We ran r²SCAN on interstitial Au in Fe3Al2Si3 [P-1] and found that its binding energy Eb of one inserted Au atom is -3.34 eV, its excess volume of the cell with one added Au atom over the pristine cell is 21.5 Å³ and its difference in total cell magnetic moment (with minus without one interstitial Au atom) is 1 Bohr magnetons.
We ran r²SCAN on a gold interstitial defect in Hf2B3 [No. 63] (remark: with one B atom pushed out of its site, with the framework broken) and found that its binding energy Eb of one inserted Au atom is -4.89 eV.